## Si [Fd3̄m], ordered alloy with Te substituting for 1 of 16 Si atoms, Si₁₅Te (F4̄3m), uncharged cell
r2SCAN meta-GGA results
average lattice constant a (per host unit cell): 5.502 Å
solute-induced change in volume ΔV per atom of tellurium, referenced to the pure matrix: 11.1 Å3

## GaAs [F-43m], ordered alloy with P on 1 of 4 As sites, neutral Ga4As3P cell of symmetry P-43m
RPBE results
average lattice constant a (per host unit cell): 5.741 Å

## AlN [P6₃mc], ordered alloy with P substituting for 1 of 8 N atoms, hexagonal wurtzite, P3m1-symmetric Al₈N₇P simulation cell with no net charge
DFT (PBEsol) results
average lattice constant a (per host unit cell): 3.211 Å
average c-axis length normalized to the host unit cell: 5.131 Å